[r²SCAN] amorphous Ga-Zn oxide (Ga:Zn = 1:2), Ga atom (bonded to 4 O; 3.98 Å from the defect) at an O vacancy holding one H (charge +1; as H on metal; the missing O was bonded to 1 Ga and 3 Zn; nearest metals Ga at 1.9 Å, Zn at 2.0 Å, Zn at 2.5 Å, Zn at 2.6 Å and Zn at 3.5 Å) (remark: such values missed their lab check; a learned potential made the glass): ⁷¹Ga C_Q = 12.2 MHz, quadrupole asymmetry parameter η = 0.82
[r²SCAN+rVV10] restructured low-cristobalite SiO2(101) carrying NH2, after uptake of 2.5 HCl nm⁻², reaction HCl(g) → HCl(surface, split or whole), in-plane supercell area: 1.63 nm2 (remark: not checked against measurements; the surface is metastable, as it has a lower form): mean energy of reaction for building up this coverage from zero = -1.01 eV, interval-averaged reaction energy (coverage from 1.2/nm² to the current coverage) = -1.09 eV
[HSE06] alpha-Al2O3, Mg–Mg complex (Mg_Al–Mg_Al), charge -1, spin 1/2, about C1 symmetry, nucleus: Al with 6 O at 1.83 to 1.95 Å, 1.95 Å from the atom with the most spin (remark: the isotropic part lacks core polarization): isotropic component of the aluminum-27 hyperfine interaction = -13.9 MHz, ²⁷Al dipolar hyperfine coupling b (A∥ = a_iso + 2b) = 0.95 MHz
[r²SCAN on r²SCAN+rVV10 geometries] vacuum-separated Hf0.5Zr0.5O2 (110) slab containing 12 cation planes and constructed from the tetragonal structure (space group P42/nmc), bare slab with cations ordered in alternating Hf and Zr planes, Miller indices for a 3.6 × 3.6 × 5.2 Å cell (remark: not checked against measurements; it may have no barrier to the lower form; only metastable): unsigned vacuum potential jump ΔV_vac between opposite faces = 0.01 eV
[binary-encounter-Bethe (BEB) theory on G0W0 levels//ωB97X-D3(BJ)] gaseous IrCp(CO)(OH2), name: aqua(carbonyl)(cyclopentadienyl)iridium (remark: not checked against measurements): σ_max (total electron-impact ionization) = 26.8 Å², electron energy at the ionization cross section maximum = 72 eV
[r²SCAN+rVV10] amorphous InGaZnO4 surface with 6.9 OH groups per nm², band of the bend of OH bonded to Ga (mixed with the bend of OH bonded to two Zn; the higher in wavenumber of 2 such; one mode per cell) at the reacting site after the step O-HfCl3* + H2O → O-HfCl2(OH)* + HCl (earlier: HfCl4 binds at O-H and loses Cl as HCl), slab model with a cell area of 1.2 nm² (remark: one small patch, and a learned potential made the glass; other bonds also changed, which the equation doesn't show; the product may have lower forms): proportion of the band due to the named motion = 52 %
[LAK with a full core hole on r²SCAN geometries] amorphous Ga-Zn oxide (Ga:Zn = 5:1), O atom (neighbours Ga at 1.82 Å (which has 4 O), Zn at 1.99 Å (5 O), Zn at 2.04 Å (6 O), Ga at 2.29 Å (5 O)), defect-free, quenched sample 3, 1 eV broadening, energy scale calibrated to ZnO's measured peak (remark: not checked against measurements; a learned potential made the glass): σ_peak (O K-edge absorption, 1st of 2 peaks) = 1.08 Mb, O K-edge XAS peak cross-section (peak 2 of 2) = 0.67 Mb
[r²SCAN-D4/SMD//B3LYP-D4] the aqueous cleavage of the Si-O bond of SiH(CH3)2-OSiH3 (a cluster model of a silylated oxide or low-k film) by F⁻, 3 further explicit waters, etchant at 1 mol/L, associative path (remark: this method missed its lab check): largest free energy barrier at 25 °C measured from the reactants or any preceding minimum = 64.2 kJ mol⁻¹, log10 of the Eyring rate constant per bond (s⁻¹) at 25 °C and 1 M etchant = 1.6
[PBEsol on r²SCAN+rVV10 geometries] m-Hf0.5Zr0.5O2 (001) slab in vacuum (P21/c, 6 cation layers), Hf and Zr on alternating planes, 2×1 lateral cell, bare faces, 2 Nd_Hf + 1 V_O in each 53 Å² cell, dopants in the outermost cation plane of the face that had the lower vacuum level prior to doping (remark: not checked against measurements; includes a lasting rearrangement of the host): solution energy of neodymium for host + hexagonal Nd2O3 → Nd-doped host + monoclinic HfO2 = -0.535 eV per Nd, doping-induced shift in the vacuum-level offset (high-E_vac side minus low-E_vac side, as assigned before doping) = 1.38 eV
[r²SCAN] amorphous 1:4:1 indium-gallium-zinc oxide, Ga atom (bonded to 4 O; 3.91 Å from the defect) at an O vacancy (charge 0; the missing O was bonded to 1 In and 2 Ga; nearest metals Ga at 1.3 Å, In at 1.9 Å, Ga at 2.0 Å, Zn at 3.3 Å and Ga at 3.4 Å) (remark: not checked against measurements; a learned potential made the glass; with the core hole its sign may differ): Ga 1s BE shift (initial state only) vs. mean Ga BE of the defect-free film = -0.08 eV, initial-state gallium 1s core-electron binding energy minus that of the same atom without the defect = -0.05 eV
[rev-vdW-DF2] (110) face of bare copper, ordered monolayer of the phosphonic acid C18H39O3P (R-PO(OH)2 → RPO3H* + ½ H2, R = octadecyl), molecules packed at 3.72 per nm², 1 to a cell (remark: this kind of calculation missed its lab check): d_SAM (top uncoated-surface atom to top adsorbate atom, excl. H) = 17.9 angstrom
[harmonic transition-state theory on rev-vdW-DF2] reaction SiHCl3* → SiHCl2* + Cl* on Si-terminated CoSi2(111) precovered with 9.0 Cl per nm², periodic surface cell of 1.12 square nanometres (remark: this method missed its lab check on clean surfaces' barriers; the surface itself rearranges; the layer rearranges into a higher form than its reference, and a lower one may exist; the barrier may be too high, as the path starts above the reactants' lowest state; the saddle has no imaginary mode on a rigid slab; may include a further rebuilding of the surface; the saddle is mainly another motion than the bond's breaking): log10 kb (s⁻¹ per site, unit coverages) at 300 °C = -2.3
[r²SCAN ΔSCF on r²SCAN+rVV10 geometries] clean (-111) face of HfO2 in the monoclinic phase, C atom (in C2H6N; bonded to 3 H and N; one of 2 alike) of the adsorbed product of the step Hf(NMe2)4 → Hf(NMe2)3* + NMe2*, coverage 0.76 × 10¹⁴ cm⁻² (remark: not checked against measurements; the product may have lower forms): carbon 1s core-electron binding-energy shift relative to C bonded to 3 H and N in gaseous Hf(NMe2)4, averaged over 8 such atoms = -1.04 eV, ground-state (initial-state) contribution to the C 1s binding-energy shift relative to C bonded to 3 H and N in gaseous Hf(NMe2)4, averaged over 8 such atoms = 0.05 eV, C 1s CLS final-state contribution (ref. C bonded to 3 H and N, gaseous Hf(NMe2)4, mean over 8 such atoms) = -1.09 eV
[r²SCAN ΔSCF] W(110)/amorphous Al2O3/W(110) with an excess of 6.2 O atoms nm⁻², O atom (bonded to 1 Si at 1.61 Å and 2 Al at 1.83 to 1.97 Å; bonded to the added Si; 3.8 Å into the amorphous Al2O3 from the electrode's outer plane) at Si on Al's site (3.1 Å into the amorphous Al2O3 from the electrode's outer plane) in a stack (remark: atoms' shifts narrowly missed their lab check; one small model of the interface; the stack has a lower, rebuilt form; includes a wider rearrangement of the stack): O 1s core-level shift relative to the same atom in the defect-free structure = 0.96 eV
[HISS] AlN, Mg–H complex (Mg_Al–H_i), spin-polarized, total moment 0 μB at charge state 0 and 1 μB at charge state -1, not the lowest-energy structure but a metastable one at charge state -1 (remark: one charge is never the lowest (negative U); from an extrapolated curve; such values missed their lab check): ΔE_rel at q = -1, initial geometry q = 0 = 1.96 eV
[DD-RSH-CAM] orthorhombic Ta3N5 (space group Cmcm, No. 63), vanadium atom occupying a Ta lattice site, 8f site, 6-fold N coordination, ⟨d⟩ = 2.09 Å (remark: less sure for a partly filled d or f shell; this method missed its lab check): (2-/-) defect level above the top of the valence band = 1.46 eV, (2-/-) defect level below the bottom of the conduction band = 0.85 eV
[rev-vdW-DF2//r²SCAN+rVV10] rearranged form of fluorinated hexagonal La2O3(0001), with F, after replacing 5.0 O per nm² by 2 F each, removal of one surface atom as LaF3(g), 1.20 nm² cell (remark: not checked against measurements; an upper bound): energy of removal at the most favourable site found, using surface ligands where any are needed = 4.80 eV
[RPBE on r²SCAN geometries] tetragonal Ta4N5 (space group I4/m, No. 87), Sb interstitial defect (Sb_i) (remark: not checked against measurements; a lower, disordered structure isn't counted; a lower resting form isn't counted; it pushes an atom of Ta off its site): dissolution energy of Sb, referenced to bulk Sb = 7.11 eV
[HISS] defect complex of C_O and H near the interface of amorphous HfO2 on amorphous InGaZn4O7, 0.2 Å into the a-HfO2 from interface 1 (remark: one site in one model; shallow levels aren't counted; the passivant doesn't stay bonded at the defect; includes a wider rearrangement of the stack): stable charge state at the VBM of amorphous InGaZn4O7 = 7 e, most stable charge state when EF lies at the CBM of a-InGaZn4O7 = 5 e
[TASK] O vacancy with added OH near the interface of nitrided SiO2 on the polar faces of 4H-SiC, d = 0.9 Å into nitrided a-SiO2, interface 1 (4H-SiC Si face, (0001)) (remark: one site in one model; one charge is only metastable; a lower structure may be missing; the same calculation in HSE06 missed its lab check): (+1/0) charge transition level above the VBM of 4H-SiC = 3.01 eV
[r²SCAN+rVV10] a-SiOC (9 at.% C, H-free, Si42C10O64 supercell), reaction Si-C + CH3OH → Si-OCH3 + H-C of one molecule with one Si-C bond, at one 2.05 Å bond picked for a low transition state, with the attacked Si bonded to 2 O and 2 C, and the leaving C to 4 Si at angles of 100°, 101° and 113° to the bond, at the transition state (remark: the glass is a bond-switching model): net Bader charge of the silicon atom under attack = 3.06 e, partial charge (Bader) on the leaving C = -2.65 e, Bader charge on the O atom of the molecule = -1.34 e, AIM charge on the hydrogen atom being transferred = 0.60 e
[HISS] O vacancy with one extra F atom near the interface between (001)-oriented bixbyite In2O3 and an amorphous Al2O3 overlayer, 0.0 Å into the a-Al2O3 from interface 2 (remark: one site in one model; includes a wider rearrangement of the stack; a lower structure may be missing; not checked against measurements): energy gained by binding a free F atom with the Fermi level at the top of the valence band of bixbyite In2O3 = 2.69 eV, F removal energy referenced to the free atom at EF = (Ec + Ev)/2 of bixbyite In2O3 (positive if bound) = 4.47 eV
[r²SCAN] monoclinic ZrO2 (space group P21/c, No. 14), Si–Si complex (Si_Zr–Si_Zr), in the q = 0 charge state (remark: such values missed their lab check): ΔEB(O 1s) w.r.t. perfect bulk (initial-state approx., 1 atom, 2.8 Å from defect center) = 0.14 eV, ΔEB(O 1s) w.r.t. perfect bulk (initial-state approx., 1 atom, 2.9 Å from defect center) = 0.19 eV, ΔEB(O 1s) w.r.t. perfect bulk (initial-state approx., 1 atom, 3.4 Å from defect center) = 0.13 eV, ΔEB(O 1s) w.r.t. perfect bulk (initial-state approx., 1 atom, 3.5 Å from defect center) = -0.57 eV, ΔEB(O 1s) w.r.t. perfect bulk (initial-state approx., 1 atom, 3.9 Å from defect center) = -0.72 eV, ΔEB(O 1s) w.r.t. perfect bulk (initial-state approx., 1 atom, 4.5 Å from defect center) = -0.70 eV
[HSE06] zinc-blende ZnS, Mn interstitial defect (Mn_i), atoms exchanged with reservoirs of the pure elements (remark: a lower state may be missing; a hybrid suits this metal reservoir poorly; not checked against measurements): formation energy (EF = Eg/2) = 0.99 eV, favoured charge state with the Fermi energy at the middle of the band gap = 2 e, defect formation energy at the valence band maximum (q = +2) = -2.39 eV, defect formation energy at the valence band maximum (q = +1) = -0.07 eV
[optB88-vdW//rev-vdW-DF2] cleavage of Al(C2H5)3I* into Al(C2H5)3* and I* on Al/Cu-terminated η2-CuAl(001) (setting with b shortest and a longest) (remark: this method puts whole depositions too far uphill): ΔE of reaction with adsorbates at infinite separation = -0.29 eV
[r²SCAN] Cu in place of Si at the CoSi(001) (B20)/TaN(0001) (WC-type, Ta-terminated) coincidence interface, substituting for Si 1.5 Å from the interface plane, one solute atom per 1.54 nm², matched at 8:21 surface cells, rotated by 0°, TaN strained by -0.5% and -1.5% (remark: not checked against measurements; an idealized interface, with no sites tried inside the TaN; r2SCAN probably overstates its magnetism; the host has moments that may be an artifact; the interface was relaxed in a higher electronic state): solute segregation energy, referenced to a substitutional site in bulk CoSi (negative values favour segregation) = -0.48 eV
[LDA] Pca2₁ Hf0.5Zr0.5O2 with Al on 6.25% and Ta on 6.25% of the cation sites, polar-phase (001) in-plane lattice, ε∥ = -2%, this phase in its lowest-energy epitaxial orientation, single quasirandom Hf14Zr14Al2Ta2O64 supercell (remark: not checked against measurements): energy referenced to the polar Pca21 film = -17.9 meV per formula unit
[HSE06] Ga on Si's site near the interface of amorphous SiO2 on amorphous InGaZnO4 (model 2), 2.8 Å into the amorphous SiO2 from interface 1, at a site bonded to 4 O (remark: one site in one model; a metastable level; involves a charge at which the stack's own anions bond to each other; this method missed its lab check): E(+1/0) − EV, with EV of amorphous InGaZnO4 = 0.79 eV, EC − Et (+1/0, a-InGaZnO4) = 1.84 eV, E(+1/0) − EV, with EV of amorphous SiO2 = 2.11 eV, EC − Et (+1/0, a-SiO2) = 5.37 eV
[HISS] β-Si3N4 (space group P63/m), Al on Si's site next to Si on N's site, on the N site with 3 Si neighbours at a mean 1.73 Å, net spin 1 μB at charge +3 and 0 μB at charge +2, in a metastable form at charge +2 (remark: one charge is never the lowest (negative U); such barriers missed their lab check, and real ones can be far lower): classical activation energy for hole capture at charge +2, from the CC diagram = 0.00 eV, Eb (Marcus), hole capture, q = +2 = 0.01 eV
[optB88-vdW//rev-vdW-DF2] reaction HCOOH* → HCO* + OH* on Rh(211) precovered with 1.7 (MeCp) per nm², periodic surface cell of 1.78 square nanometres (remark: not checked against measurements; the layer rearranges into a lower form than its reference; the layer has a lower arrangement that the search missed): ΔE of reaction with adsorbates at infinite separation = -0.59 eV
[HSE06-D3(BJ)//r²SCAN+rVV10] unpassivated clean GaSb(110) surface, reaction Bi(CH3)3(g) → Bi(CH3)2* + CH3* (dissociative adsorption; Bi(CH3)2 goes to the Sb atom and CH3 to the Ga atom) at two bonded surface atoms (bare Ga and bare Sb), 1.58 nm² simulation cell (remark: r2SCAN+rVV10 missed its lab check on barriers; a higher saddle may lie on the way): transition-state energy relative to the adsorbed state = 1.40 eV, apparent activation energy (TS relative to the separated reactants) = 0.25 eV, reverse activation energy = 2.15 eV, max(Ej − Ei) over all states i and later states j of the reaction path = 1.40 eV
[LAK on r²SCAN geometries] amorphous In-Ga-Zn oxide (In:Ga:Zn = 2:1:3), O atom (bonded to 1 In and 3 Zn; 3.69 Å from the defect) at interstitial H (charge -1; as a hydroxyl; nearest metals Zn at 2.5 Å, Zn at 2.6 Å, In at 2.8 Å, Ga at 3.0 Å and In at 3.2 Å) (remark: such values missed their lab check; a learned potential made the glass; it may ionize in a larger cell; metals trap two of the electrons, and in HSE06 such forms are almost never as stable as charge +1; includes a lasting rearrangement of the glass): ¹⁷O QCC (C_Q) = -1.90 MHz